Computed values

wurtzite AlN with In on 8.33% of the cation sites, (0001) film at +1% biaxial strain, one quasi-random Al44In4N48 cell, single domain | LDA (remark: not checked against measurements) | e33 1.74 C m⁻² | e31 -0.60 C m⁻² | e15 -0.31 C m⁻² | thin-film piezoelectric stress constant e31,f (clamped) -1.17 C m⁻²
breakdown of surface-bound Al(C2H5)3 to adsorbed Al(C2H5)2 and C2H5 fragments on Al-terminated θ-CuAl2(001) already covered by 1.1 × 10¹⁴ acac ligands/cm², 1.83 nm² cell, acac: acetylacetonate | harmonic transition-state theory on RPBE//rev-vdW-DF2 (remark: the surface itself rearranges; it may split as it lands; may be too fast, as any rise to the separated fragments isn't counted) | lg(k_fwd/s⁻¹) at 200 °C 10.1 | lg(k_fwd/s⁻¹) at 300 °C 10.6 | lg(k_fwd/s⁻¹) at 400 °C 11.0
bare Rh(111), Si atom (bonded to 3 C and Cl) of intact adsorbed SiMe3Cl, coverage 1.01 per nm² | RPBE ΔSCF on r2SCAN+rVV10 geometries (remark: not checked against measurements; at best metastable, as a reacted form is lower) | Si 2p3/2 CLS (reference: Si bonded to 3 C and Cl in gaseous SiMe3Cl, adsorbate-free surface WF added) -0.72 eV
a (100) superlattice of anatase TiO2 and ZrO2, 1 and 1 cation planes in turn, stress-free, space group P21/m, the ideal anatase cell's axes, single domain at 0 K and fixed strain | PBEsol (remark: the same calculation in r2SCAN+rVV10 missed its lab check) | secant permittivity along the layer normal between ±1 MV/cm 22.3 | out-of-plane polarisation induced by a field of 1 MV/cm 1.88 μC/cm2 | Wst (1 MV/cm, E ⊥ layers) 0.94 J/cm³
gaseous MoMe(CO)⁻, quintet, anion of: carbonyl(methyl)molybdenum | ωB97X-D3(BJ) (remark: a ground state's spin is unsure) | vibrational zero-point energy 1.077 eV | harmonic wavenumber of the lowest-frequency vibration 35 cm^-1 | highest harmonic frequency ω_max 3016 cm^-1
titanium monosilicide [Pnma, No. 62], unsupported 0.54-nm-thick nanosheet with (010) faces, made, 3-atomic-layer-thick film | RPBE on rescaled r2SCAN geometries (remark: this method missed its lab check on elements' work functions) | Φ 3.96 eV
Si(100)-(2×1), with one H on each dimer atom, reaction Si-H* + SiH2I2 → Si-SiH2I* + HI (ligand exchange on a hydrogen-ended surface), 1.18 nm² cell | RPBE//r2SCAN+rVV10 (remark: not checked against measurements) | activation barrier relative to the adsorbed state 1.92 eV | ETS relative to separated reactants 2.24 eV | energy barrier of the reverse surface reaction, from adsorbed products 1.39 eV | overall barrier height, largest energy difference between any state and a later, higher one, counting desorption 2.24 eV
vacuum-separated Hf0.5Zr0.5O2 (001) slab containing 6 cation planes and constructed from the tetragonal structure (space group P42/nmc), indexed using lattice parameters 3.6, 3.6 and 5.2 Å, alternating planes of hafnium and zirconium, uptake of 1 HCl per 26 Å² cell on each face | PBEsol on r2SCAN+rVV10 geometries (remark: not checked against measurements) | polymorph energy of the bulk from which the slab was cut, measured from the monoclinic (P21/c) bulk 106.7 meV per cation